Computed values

DFT (PBEsol) predicts that the (001) surface of Sb3N5 [Cmcm] (15.6 Å film) has an electron affinity of 5.51 eV. HSE06+D3(BJ) predicts that a nitrogen atom occupying an oxygen lattice site in a sheet of CdH2O2 (1 in 14) (remark: doubtful) has an electron affinity of 3.10 eV. DFT-LDA predicts that a (11-20)-oriented surface of AlGa2Sb3 [P3m1] (8.8 Å film) has an electron affinity of 4.00 eV. LDA+SOC gives the (110) surface of CsCl-type CsBr [Pm-3m] (9.0 Å film) an electron affinity of 1.67 eV. DFT (PBEsol) gives a (11-20)-oriented surface of AlScMgO4 [R3m] (4.9 Å film) an electron affinity of 2.09 eV. DFT (PBE) gives a (11-20)-oriented surface of YBiO3 [P3m1] (7.5 Å film) an electron affinity of 1.73 eV. HSE06@PBE gives a film, in (11-20) orientation, of cadmium sulphide (about 8 Å thick, with Te for the outermost S) an electron affinity of 3.66 eV. DFT (PBE) predicts that a (100)-oriented surface of Ga3NAs2 [Imm2] (5.7 Å film) has an electron affinity of 4.40 eV. HSE06 hybrid DFT gives a (010)-oriented surface of orthorhombic cesium lead bromide (9.1 Å film) an electron affinity of 2.44 eV. HSE06 hybrid DFT gives a free-standing 2D crystal of ordered SiAs0.5P0.5 (remark: doubtful) an electron affinity of 3.58 eV. RPBE gives a (010)-oriented surface of SnHfO4 [P2_1/m] (6.9 Å film) an electron affinity of 3.66 eV. DFT (PBEsol) gives a (001)-oriented surface of orthorhombic SZO [Pnma] (11.5 Å film) an electron affinity of 2.07 eV.